{"formula": "bare CoSi2(111), ending in a Si-Co-Si trilayer", "case": "surface Co atom (bonded to 7 Si, and to Si of the adsorbate; 0.6 Å below the adsorbate-free surface's top heavy atom) beside intact adsorbed Si(OEt)4, coverage 0.91 per nm²", "xc": "RPBE ΔSCF on r2SCAN+rVV10 geometries", "remark": "its lab check passed, but had no case like this", "EB(Co 2p3/2) − EB(substrate Co 2p3/2) [eV]": 0.30}
{"formula": "bare Co(0001) slab", "case": "surface Co atom (bonded to 9 Co, and to Si and Cl of the adsorbate; 0.2 Å above the adsorbate-free surface's top heavy atom) beside reacted SiCl4 (split into Cl2Si (on Co) and 2 × Cl (on Co)), surface concentration Γ = 1.19 nm⁻²", "xc": "PBEsol ΔSCF on r2SCAN+rVV10 geometries", "remark": "its lab check passed, but had no case like this; other products may be lower; about the mean of a spin-split line", "EB(Co 2p3/2) − EB(substrate Co 2p3/2) [eV]": -0.19}